Simulation summary

niobium diarsenide (NbAs2) (C2/m), starting from the C2/m structure | r2SCAN | min. NN distance for Nb: 2.670 angstrom